Q: What does LDA give for InAl₃Ga₂N₆ (Pm) (remark: doubtful: it includes the strain energy of another functional's geometry)?
A: The energy of mixing from InGa5N6 and InAl5N6 in the Pm structure is -4.839 meV/atom.